DFT results

## HfMoCN (P3m1)
PET-OMAD-S (machine-learned potential) results
shear modulus (Hill average): 161.2 GPa
Young's modulus (Hill average): 404.7 GPa
elastic constant C11: 487.9 GPa
elastic constant C12: 146.0 GPa
elastic constant C13: 146.5 GPa
elastic constant C33: 645.2 GPa

## Al3PAsSb (Cm)
PET-OMat-S (machine-learned potential) results
shear modulus (Hill average): 35.09 GPa
Young's modulus (Hill average): 88.75 GPa

## ordered Cd0.75Zn0.25S (P-43m), same cell size and shape as Cd3ZnSe4
CHGNet 0.3.0 (machine-learned potential) results
shear modulus (Hill average): 13.54 GPa
Young's modulus (Hill average): 36.11 GPa
elastic constant C11: 49.58 GPa
elastic constant C12: 29.50 GPa
elastic constant C44: 16.53 GPa
Poisson's ratio (Hill average): 0.334

## ordered AlSe0.5S0.5 (R3m)
SevenNet-l3i5+D3(BJ) (machine-learned potential) results
shear modulus (Hill average): 11.05 GPa
Young's modulus (Hill average): 29.13 GPa
elastic constant C11: 97.81 GPa
elastic constant C12: 33.35 GPa
elastic constant C13: 3.42 GPa
elastic constant C33: 25.93 GPa

## Zr3Ta2Nb2N7 (R3m)
PET-OMAD-S (machine-learned potential) results
shear modulus (Hill average): 128.8 GPa
Young's modulus (Hill average): 332.9 GPa
elastic constant C11: 425.4 GPa
elastic constant C12: 158.7 GPa
elastic constant C13: 216.2 GPa
elastic constant C33: 372.6 GPa

## ZnPbPAs (P3m1), same cell size and shape as ZnSnPAs
MACE-MPA-0 (machine-learned potential) results
shear modulus (Hill average): 17.67 GPa
Young's modulus (Hill average): 48.66 GPa
elastic constant C11: 101.9 GPa
elastic constant C12: 51.87 GPa
elastic constant C13: 44.76 GPa
elastic constant C33: 107.3 GPa

## Ba3SiS (Pm-3m)
SevenNet-0 (machine-learned potential) results
shear modulus (Hill average): 13.45 GPa
Young's modulus (Hill average): 33.86 GPa
elastic constant C11: 65.19 GPa
elastic constant C12: 2.43 GPa
elastic constant C44: 7.00 GPa
Poisson's ratio (Hill average): 0.258

## MoAlN2 (P4/mmm)
PET-OMAD-S (machine-learned potential) results
shear modulus (Hill average): 99.92 GPa
Young's modulus (Hill average): 270.9 GPa
elastic constant C11: 571.8 GPa
elastic constant C12: 250.2 GPa
elastic constant C13: 201.8 GPa
elastic constant C33: 415.0 GPa